Simulation summary

HSE06 gives a neutral Ge vacancy (5-fold site) in Ca2Cu4ZnGe3 [P-4m2] (30-atom cell) a density of states N(E) averaged over approximately E_F ± 0.4 eV of 0.325 states/eV per atom.

r²SCAN predicts that Sr2Au2Ge3 [P21/m] has a density of states N(E) averaged over approximately E_F ± 0.4 eV of 0.310 states/eV per atom.

SG4 predicts that TiPtAuCu [I-4m2] has a density of states N(E) averaged over approximately E_F ± 0.4 eV of 0.805 states/eV per atom.

HSE06 gives Ta2SnTe6 [C2/m] a density of states N(E) averaged over approximately E_F ± 0.4 eV of 0.358 states/eV per atom.

LDA gives Ni3AlTe4 [I-42m] a density of states N(E) averaged over approximately E_F ± 0.4 eV of 0.838 states/eV per atom.

revTPSS gives neutral antisite Rh on the Sb sublattice in RhGaSb [F-43m] (24-atom host supercell) a density of states N(E) averaged over approximately E_F ± 0.4 eV of 0.471 states/eV per atom.

r²SCAN predicts that SrPdSn3 [I4mm] has a density of states N(E) averaged over approximately E_F ± 0.4 eV of 0.305 states/eV per atom.

HSE06 predicts that BaCu6As2 [P4/mmm] has a density of states N(E) averaged over approximately E_F ± 0.4 eV of 0.168 states/eV per atom.

HISS gives Ca2IrNi4Sb3 [C222] a density of states N(E) averaged over approximately E_F ± 0.4 eV of 0.549 states/eV per atom.

r²SCAN predicts that a neutral Cu interstitial in VSn3S8 [R-3m] (24-atom host supercell) has a density of states N(E) averaged over approximately E_F ± 0.4 eV of 0.348 states/eV per atom, a spin polarisation near the Fermi level of 61.93 %, a net μ_spin per cell of 3 μB and a maximum local spin moment of 1.499 μB.

r²SCAN gives Ta3NbTi2C6 [P3m1] a density of states N(E) averaged over approximately E_F ± 0.4 eV of 0.315 states/eV per atom.

r²SCAN predicts that Co3AsO8 [R-3m] has a density of states N(E) averaged over approximately E_F ± 0.4 eV of 0.472 states/eV per atom, a spin polarisation near the Fermi level of -75.43 % and a maximum local spin moment of 0.477 μB.

r²SCAN predicts that IrCo4 [I4/mmm] has a density of states N(E) averaged over approximately E_F ± 0.4 eV of 0.963 states/eV per atom, a spin polarisation near the Fermi level of -51.01 % and a maximum local spin moment of 1.916 μB.

SOGGA predicts that a neutral missing Pt atom (8-fold site) in Mg5Pt3 [P-1] (32-atom host supercell) has a density of states N(E) averaged over approximately E_F ± 0.4 eV of 0.350 states/eV per atom.

HSE06 predicts that RuCo2Ni3Al6 [Pmm2] has a density of states N(E) averaged over approximately E_F ± 0.4 eV of 0.243 states/eV per atom, a spin polarisation near the Fermi level of 11.18 % and a maximum local spin moment of 1.309 μB.

r2SCAN+SOC predicts that a neutral missing Sc atom in Sc2Au2Zn3 [C2/m] (28-atom host supercell) has a density of states N(E) averaged over approximately E_F ± 0.4 eV of 0.509 states/eV per atom.

r²SCAN predicts that Pd7Sn8 [P2/m] has a density of states N(E) averaged over approximately E_F ± 0.4 eV of 0.351 states/eV per atom.

GAM predicts that substitutional Ir on the Ru site in CaRuGa2 [R-3m] (1-in-8 replacement) has a density of states N(E) averaged over approximately E_F ± 0.4 eV of 0.514 states/eV per atom.

TM gives Ir3Co4Ag [P2/m] a density of states N(E) averaged over approximately E_F ± 0.4 eV of 1.122 states/eV per atom, a spin polarisation near the Fermi level of -37.53 % and a maximum local spin moment of 1.915 μB.

MS-PBEl gives substitutional Pt on the Pd site (next to 6 Cu and 6 Pd) in Pd6Ag2Cu3 [R-3m] (with 16.7% platinum) a density of states N(E) averaged over approximately E_F ± 0.4 eV of 0.775 states/eV per atom.

HSE06 gives Nb substituting for V in VPt3 [Pm-3m] (1 in 8) a density of states N(E) averaged over approximately E_F ± 0.4 eV of 0.427 states/eV per atom, a spin polarisation near the Fermi level of 30.25 %, a net μ_spin per cell of 10.4 μB and a maximum local spin moment of 1.917 μB.

BEEF-vdW gives Zr6InAl [P4/mmm] a density of states N(E) averaged over approximately E_F ± 0.4 eV of 0.946 states/eV per atom.

HSE06 predicts that substitutional Nb on the Hf site in HfTa3C2 [P-3m1] (1-in-6 replacement) has a density of states N(E) averaged over approximately E_F ± 0.4 eV of 0.298 states/eV per atom.

PBEsol predicts that neutral antisite Y on the Pd sublattice in YPd4Zn8 [C2/m] (26-atom host supercell) has a density of states N(E) averaged over approximately E_F ± 0.4 eV of 0.432 states/eV per atom.

HSE06 gives Y2Sc2O [P4/mmm] a density of states N(E) averaged over approximately E_F ± 0.4 eV of 0.779 states/eV per atom.

mBEEF gives substitutional Hf on the Zr site in Zr2AgS4 [I41/amd] (1-in-8 replacement) a density of states N(E) averaged over approximately E_F ± 0.4 eV of 0.393 states/eV per atom.

OFR2 predicts that substitutional Cu on the Si site in Co2HfSi2 [I4/mmm] (1-in-10 replacement) has a density of states N(E) averaged over approximately E_F ± 0.4 eV of 0.551 states/eV per atom.

optB88-vdW predicts that substitutional Li on the Mo site in A15 Mo3Al (1-in-24 replacement) has a density of states N(E) averaged over approximately E_F ± 0.4 eV of 0.528 states/eV per atom.

PBEsol gives Fe2Co3Ni3 [P-1] a density of states N(E) averaged over approximately E_F ± 0.4 eV of 1.197 states/eV per atom, a spin polarisation near the Fermi level of -43.64 % and a maximum local spin moment of 2.339 μB.

PBEsol predicts that substitutional Li on the Pd site (5-fold site) in LaPd2SbP [Cmme] (1-in-12 replacement) has a density of states N(E) averaged over approximately E_F ± 0.4 eV of 0.413 states/eV per atom.

PBEsol gives a neutral missing Si atom (next to 2 Ge and 2 Si) in Ge2SiC [Pm] (24-atom host supercell) a density of states N(E) averaged over approximately E_F ± 0.4 eV of 0.173 states/eV per atom.

PBEsol predicts that a neutral Pt vacancy (8-fold site) in SrPt5 [P6/mmm] (36-atom cell) has a density of states N(E) averaged over approximately E_F ± 0.4 eV of 0.718 states/eV per atom.